Simulation summary

Calculations on Hf<sub>2</sub>AgS<sub>4</sub> (Fd-3m, #227) with r2SCAN+SOC yield a density of states within about 0.4 eV of the Fermi level of 0.375 states/eV per atom.